the gas-phase dissociative ionization e⁻ + SiH2(OiPr) → SiH(OiPr) + H⁺ + 2 e⁻ by r2SCAN-D4//ωB97X-D3(BJ) (remark: not checked against measurements) -> 0 K thermochemical threshold energy 16.14 eV